Computed values

| formula | space group | system | theory | result |
|---|---|---|---|---|
| tetragonal Ni9SbZn2 | P4/mmm, No. 123 | arsenic atom occupying an antimony lattice site (As_Sb), substituted fraction x = 1/4 | DFT-r2SCAN | a-axis lattice constant 3.591 angstrom; lattice parameter c 10.63 angstrom; ⟨d⟩ from the doped site to its 12 NNs 2.529 angstrom; per-atom volume change ΔV/V0 -0.970 % |
| GaInAs2 | Pmc21 | (110) surface, 10.7 Å film | DFT-PBEsol | ionization energy 4.92 eV |
| hexagonal HfSc2Zn6 | P6/mmm, No. 191 | - | DFT-PBEsol | compression modulus 99 GPa |
| rhombohedral GeSi2Sn | R3m, No. 160 | - | DFT-r2SCAN | a-axis lattice constant 4.090 angstrom; lattice parameter c 40.19 angstrom |
| orthorhombic CuGeTi | Pnma, No. 62 | arsenic atom occupying a germanium lattice site (As_Ge), 25% As substitution | SCAN | N(E) within ~0.4 eV of EF 0.595 states/eV per atom |
| orthorhombic NaNb3O8 | Pmmn, No. 59 | zirconium atom occupying a niobium lattice site (Zr_Nb) (4-fold site), substituted fraction x = 1/12 | DFT-PBEsol | net spin magnetisation per cell 1 μB; maximum local spin moment 0.233 μB |
| hexagonal Al2CuPtTi2 | P-6m2, No. 187 | (11-20) slab, thickness t = 4.3 Å | PET-OMAD-S (machine-learned potential) | surface energy σ 1.79 J m-2 |
| monoclinic TaW5 | C2/m, No. 12 | neutral tungsten monovacancy (V_W) (site 3 of 3), 36-atom supercell | DFT-HSE06 | N(E) within ~0.4 eV of EF 0.405 states/eV per atom |